Calculated properties

trigonal ZnCdMg2O4 (space group P3m1, #156), +2.4% isotropic strain within the (0001) plane | r2SCAN (remark: without LO-TO splitting) | ω_max(Γ) 604 cm-1